Simulation summary

Calculations on an In atom (neighbours O at 2.08, 2.18, 2.23, 2.28 and 2.33 Å; nearest metal Zn at 3.03 Å; 2.13 Å from the defect) with the most spin in its sphere at an O vacancy (charge +1; the missing O was bonded to 2 In and 2 Zn; nearest metals Zn at 1.9 Å, In at 2.1 Å, In at 2.4 Å, Ga at 3.0 Å and Zn at 3.4 Å) in amorphous InGaZnO₄ (a-InGaZnO₄) with r2SCAN (remark: not checked against measurements; a learned potential made the glass; it may ionize in a larger cell; this method's Ga and In couplings were 30 to 70% too small in two measured radicals; the isotropic part lacks core polarization; this form is never the stable one in HSE06) yield a Fermi contact term for ¹¹⁵In of 1790 MHz, a ¹¹⁵In hyperfine coupling tensor principal component (smallest in magnitude) of 1726 MHz, a ¹¹⁵In A-tensor principal value (middle by absolute value) of 1730 MHz and an A_max(¹¹⁵In) (hyperfine principal value of largest magnitude) of 1913 MHz.